First-principles data

| compound | space group | functional | remark | highest zone-center phonon frequency [cm-1] |
|---|---|---|---|---|
| MoCoGa | I4mm | PET-OMat-S (machine-learned potential) | without LO-TO splitting | 240 |